Simulation summary

| crystal | space group | theory | mean atomic volume [Å3/atom] |
|---|---|---|---|
| Ir2ThC | #180 | r2SCAN | 17 |